DFT results

Calculations on the reaction Co(C5H5)* + H2 → CoH* + CpH on Cu2O(100) with 5.6 bridging OH per nm² (a model of copper's native oxide), carrying the product of O-H* + CoCp2 → O-Co(C5H5)* + CpH (1.43 nm² cell) with r²SCAN+rVV10 (remark: its electronic state is in doubt; the precursor's own reaction is doubtful) yield a bond distance of the new Co-H bond in the final state of 1.59 Å.

Calculations on the reaction Co(C5H5)* + H2 → CoH* + CpH on methylated amorphous SiO2 (a model of SiOCH), with 2.8 Si-CH3 and 1.4 OH per nm², carrying the product of O-H* + CoCp2 → O-Co(C5H5)* + CpH (cell footprint 1.45 nm²) with r²SCAN+rVV10 (remark: one patch of a glass that a learned potential made; the precursor's own reaction is doubtful; the slab may have a lower form) yield a bond distance of the new Co-H bond in the final state of 1.54 Å.